Simulation summary

amorphous SiO2 with 4.1×10¹⁴ OH/cm², MoOF4 adsorbed on a full inhibitor layer of acetic acid (bound by AcOH + OH* → C2H3O2* + H2O; 3.4 per nm²), less one molecule per cell,, lateral cell area: 1.45 nm²
functional: optB88-vdW//r²SCAN+rVV10
remark: not checked against measurements; one patch of a glass that a learned potential made; the slab has a lower form
molecular adsorption energy (negative if bound): -1.01 eV